Simulation summary

crystal	functional	remark	hole barrier from the first layer into the second [eV]
β-Ga2O3/β-In0.5Al1.5O3 interface, coherently strained to (−201)-oriented β-In0.5Al1.5O3	a dielectric-dependent hybrid + spin-orbit coupling	this method failed a lab check: barrier for holes	0.071